Computed values

Within r2SCAN+rVV10 shifted to the HSE06 gap, orthorhombic Sr2OBr2 [Ibam] is found to have a RI (long-wavelength limit) of 1.80, a high-frequency dielectric constant ε∞ of 3.24, an optical constant n at 589 nm of 1.83, a long-wavelength birefringence of 0.022, a birefringence at a wavelength of 589 nm of 0.023 and a νd of 37.